Calculations on cubic Laves phase GdFe2 with MACE-MPA-0 (a learned potential that was trained on PBE), at its own relaxed structure and not DFT's yield a cell volume per atom of 16.3 Å³ per atom.